Computed values

crystal, symmetry, system, method, remark, result
R-Nb2O5, -, vacancy on the Nb sublattice (V_Nb), r2SCAN with HSE06 band edges, -, transition level above valence band (0/-1) 1.54 eV; transition level below conduction band (0/-1) 2.18 eV; transition level above valence band (-1/-2) 2.39 eV; transition level below conduction band (-1/-2) 1.33 eV
Cu2BeSiS4, "I-42m, no. 121", vacancy on the Si sublattice (V_Si), HSE06, further charges may be stable, transition level above valence band (0/-1) 0.72 eV; transition level below conduction band (0/-1) 1.99 eV; transition level above valence band (-1/-2) 1.17 eV; transition level below conduction band (-1/-2) 1.54 eV; transition level above valence band (-2/-3) 1.60 eV; transition level below conduction band (-2/-3) 1.11 eV
K2ZrSi3O9, P63/m, V on Zr's site, HSE06, -, transition level above valence band (+1/0) 1.77 eV; transition level below conduction band (+1/0) 4.91 eV; transition level above valence band (0/-1) 3.43 eV; transition level below conduction band (0/-1) 3.25 eV; transition level above valence band (-1/-2) 6.09 eV; transition level below conduction band (-1/-2) 0.59 eV
ordered In0.25Ga0.75N, "P3m1, no. 156", Mg at the In position (Mg_In), DD-RSH-CAM, further charges may be stable, transition level above valence band (0/-1) 0.60 eV; transition level below conduction band (0/-1) 1.48 eV
Al2Se3, "Cc, no. 9", Se self-interstitial (Se_i), HSE06, -, transition level above valence band (+2/0) 0.42 eV; transition level below conduction band (+2/0) 2.55 eV; transition level above valence band (0/-2) 2.45 eV; transition level below conduction band (0/-2) 0.52 eV
Sr3W2O9, "C2/c, no. 15", "vacancy on the O sublattice (V_O), 8f site at (0.16, 0.01, 0.41)", DD-RSH-CAM, further charges may be stable, transition level above valence band (+2/+1) 4.39 eV; transition level below conduction band (+2/+1) 1.07 eV; transition level above valence band (+1/0) 4.62 eV; transition level below conduction band (+1/0) 0.83 eV
SnPO3F, "P21/c, no. 14", In at the Sn position (In_Sn), r2SCAN+rVV10 with HSE06 band edges, -, transition level above valence band (+1/0) 1.37 eV; transition level below conduction band (+1/0) 3.08 eV; transition level above valence band (0/-1) 1.90 eV; transition level below conduction band (0/-1) 2.55 eV
CaMg2As2, "P-3m1, no. 164", Li at the Ca position (Li_Ca), r2SCAN with HSE06 band edges, -, transition level above valence band (0/-1) 0.03 eV; transition level below conduction band (0/-1) 1.88 eV
SrBi6O4(PO4)4, P-1, interstitial O, r2SCAN with HSE06 band edges, -, transition level above valence band (+4/+3) 0.34 eV; transition level below conduction band (+4/+3) 4.59 eV; transition level above valence band (+3/+2) 0.73 eV; transition level below conduction band (+3/+2) 4.20 eV; transition level above valence band (+2/+1) 0.82 eV; transition level below conduction band (+2/+1) 4.11 eV
4H-SiC, "P63mc, no. 186", complex formed by Ge at the Si position and B at the Si position (Ge_Si–B_Si), HSE06, at or just beyond a band edge in HSE06, transition level above valence band (+1/0) -0.07 eV; transition level below conduction band (+1/0) 3.21 eV
ordered In0.75Ga0.25P, "P-43m, no. 215", interstitial H atom (H_i), HSE06, -, transition level above valence band (+1/-1) 1.35 eV; transition level below conduction band (+1/-1) 0.22 eV
MgCdO2, R-3m, Tb on Cd's site, HSE06, 4f levels left out, transition level above valence band (+1/0) 2.92 eV; transition level below conduction band (+1/0) 0.02 eV
CuAu-ordered InAlAs2, P-4m2, In vacancy, r2SCAN+rVV10 with HSE06 band edges, -, transition level above valence band (-1/-2) 0.75 eV; transition level below conduction band (-1/-2) 0.78 eV; transition level above valence band (-2/-3) 1.15 eV; transition level below conduction band (-2/-3) 0.38 eV
Ca2Ta2O7, C2/m, Ta on Ca's site, r2SCAN with HSE06 band edges, -, transition level above valence band (+3/+2) 3.85 eV; transition level below conduction band (+3/+2) 2.40 eV; transition level above valence band (+2/+1) 4.91 eV; transition level below conduction band (+2/+1) 1.34 eV; transition level above valence band (+1/0) 4.98 eV; transition level below conduction band (+1/0) 1.27 eV
Y4Al2O9, "P21/c, no. 14", "vacancy on the O sublattice (V_O), atomic position 4e: 0.32, 0.72, 0.38", r2SCAN with HSE06 band edges, further charges may be stable, transition level above valence band (+2/0) 3.84 eV; transition level below conduction band (+2/0) 2.28 eV
K2NiF4-type Ca2GeO4, "I4/mmm, no. 139", Ge self-interstitial (Ge_i), HSE06, -, transition level above valence band (-1/-2) 4.03 eV; transition level below conduction band (-1/-2) 1.05 eV
orthorhombic ZnGeN2, "Pna21, no. 33", Sm at the Zn position (Sm_Zn), HSE06, 4f levels left out, transition level above valence band (+1/0) 3.22 eV; transition level below conduction band (+1/0) 0.03 eV
α-GaN, -, complex formed by Cd at the Ga position and C at the Ga position (Cd_Ga–C_Ga), r2SCAN, -, transition level above valence band (+1/0) 0.41 eV
Sc2SeS2, "Immm, no. 71", Zr at the Sc position (Zr_Sc), r2SCAN with HSE06 band edges, -, transition level above valence band (+1/0) 1.88 eV; transition level below conduction band (+1/0) 0.24 eV; transition level above valence band (0/-1) 2.12 eV; transition level below conduction band (0/-1) 0.01 eV
AgP15, "P-1, no. 2", vacancy on the Ag sublattice (V_Ag), HSE06, -, transition level above valence band (0/-1) 0.37 eV; transition level below conduction band (0/-1) 1.28 eV
cubic Mg3P2, -, Ni at the Mg position (Ni_Mg), r2SCAN with HSE06 band edges, further charges may be stable, transition level above valence band (+1/0) 0.58 eV; transition level below conduction band (+1/0) 1.66 eV; transition level above valence band (0/-1) 1.67 eV; transition level below conduction band (0/-1) 0.58 eV
NaErO2, "C2/c, no. 15", "vacancy on the O sublattice (V_O), 8f site at (0.21, 0.44, 0.21)", r2SCAN with HSE06 band edges, 4f levels left out, transition level above valence band (+2/+1) 2.68 eV; transition level below conduction band (+2/+1) 3.19 eV; transition level above valence band (+1/0) 4.14 eV; transition level below conduction band (+1/0) 1.73 eV
C6H3N2SBr, P-1, "N vacancy, site 2i at 0.31 0.73 0.94", DD-RSH-CAM, -, transition level above valence band (+1/0) 0.18 eV; transition level below conduction band (+1/0) 4.29 eV; transition level above valence band (0/-1) 3.54 eV; transition level below conduction band (0/-1) 0.94 eV
BaGaF5, "P212121, no. 19", Mg at the Ga position (Mg_Ga), DD-RSH-CAM, further charges may be stable, transition level above valence band (+1/0) 3.70 eV; transition level below conduction band (+1/0) 8.75 eV; transition level above valence band (0/-1) 4.27 eV; transition level below conduction band (0/-1) 8.18 eV